Calculated properties

Q: What does vdW-DF-C09 give for Rb2MgCdF6 (Fm-3m) (remark: doubtful)?
A: The hole mass (harmonic mean over directions) is 2.616 m_e.

Task: estimate the HSE06 result for LaAl2Sb (P4/mmm).
Answer: density of states within about 0.2 eV of the Fermi level 0.344 states/eV per atom, shear modulus (Hill average) 39.73 GPa, Young's modulus (Hill average) 98.35 GPa, elastic constant C11 102.9 GPa, elastic constant C12 47.84 GPa and elastic constant C13 40.85 GPa

Task: estimate the PBEsol result for AgCuTl2Se4 (I-42m).
Answer: density of states within about 0.4 eV of the Fermi level 0.219 states/eV per atom, shear modulus (Hill average) 15.21 GPa, Young's modulus (Hill average) 41.63 GPa, elastic constant C11 66.19 GPa, elastic constant C12 47.87 GPa and elastic constant C13 46.97 GPa

Q: What does r2SCAN give for ordered Sn0.125Si0.875 (P-4m2) (+2.4% biaxial strain parallel to (001))?
A: The volume is 22.3 Å³/atom.

Task: estimate the optB88-vdW result for La4Sb2S3 (P-3m1) (remark: doubtful: the gap is so narrow that the bands may be inverted).
Answer: hole mass (harmonic mean over directions) 0.353 m_e

Q: What does r2SCAN give for CsCoS2 (Immm) (-3.6% [001] uniaxial strain, lateral dimensions fixed)?
A: The magnetic moment is 0.94 μB/atom.

Q: What does HSE06 give for rock-salt HfN (under +1.8% shear between [110] and [001]) (remark: without LO-TO splitting)?
A: The highest zone-center phonon is 510 cm-1.

Task: estimate the DD-RSH-CAM result for Mg3N2 (P6_3/mmc).
Answer: computed smallest direct gap 2.903 eV
When Mg3N2 (anti-bixbyite, Ia-3) is measured, the band gap is 2.8 eV.